Simulation summary

DFT (PBEsol) run on LiMnAu₂ in Fm-3m, #225 (remark: without LO-TO splitting) finished: top optical phonon = 376 cm⁻¹
HSE03 run on Ba6MgAg in I4/mmm (remark: without LO-TO splitting) finished: top optical phonon = 150 cm⁻¹
MACE-MPA-0 (machine-learned potential) run on ordered In₀.₂Ga₀.₈P in Cm, #8 (remark: without LO-TO splitting) finished: top optical phonon = 356 cm⁻¹
SevenNet-0 (machine-learned potential) run on LaLiIn₅ in P4/mmm, #123 (remark: without LO-TO splitting) finished: top optical phonon = 339 cm⁻¹
PET-OMat-S (machine-learned potential) run on Nb₂CrN₃ in I4/mmm, #139 (remark: without LO-TO splitting) finished: top optical phonon = 548 cm⁻¹
PET-OMat-S (machine-learned potential) run on Mo₄Cr in I4/m, #87 (remark: without LO-TO splitting) finished: top optical phonon = 266 cm⁻¹
PET-MAD-S 1.6 (machine-learned potential) run on Ba3LiMg4 in P4/mmm (remark: without LO-TO splitting) finished: top optical phonon = 239 cm⁻¹
DFT (PBEsol) run on Ti₂CrAg in P4/mmm, #123 (remark: without LO-TO splitting) finished: top optical phonon = 287 cm⁻¹
PET-OMat-S (machine-learned potential) run on Y₃Os₂Au in P4/mmm, #123 (remark: without LO-TO splitting) finished: top optical phonon = 205 cm⁻¹
DFT (PBEsol) run on B2 W₀.₅Mo₀.₅ in Pm-3m, #221, +1% biaxial strain in the (001) plane (remark: without LO-TO splitting) finished: top optical phonon = 185 cm⁻¹
DFT-LDA run on Sr₃Tl in P4/mmm, #123 (remark: doubtful: it relaxed to a cell whose proportions differ from the given one's by over 8%; without LO-TO splitting) finished: top optical phonon = 112 cm⁻¹
SevenNet-l3i5+D3(BJ) (machine-learned potential) run on SiCl₂F₃I in Cmce, #64 (remark: doubtful: it relaxed to a cell whose proportions differ from the given one's by over 8%; without LO-TO splitting) finished: top optical phonon = 975 cm⁻¹